Simulation summary

Calculations on Pb₃SnS₄ (No. 25) (-1.2% uniaxial strain along [010]) with LDA yield a theoretical band gap E_g of 0.00 eV. Calculations on TaPdCuIn (No. 216) with PET-OMat-S (machine-learned potential) yield an average volume per atom of 16.5 Å^3/atom. Calculations on CuP2VS6 (P2/c) with HSE06+D3(BJ) (remark: not the ground state) yield a maximum spin magnetic moment on a single atom of 1.904 μ_B. With rMS-RPBEl, we obtain for Au₂CuAlTe₄ (No. 39) (at 0.5 GPa) a theoretical band gap E_g of 0.00 eV.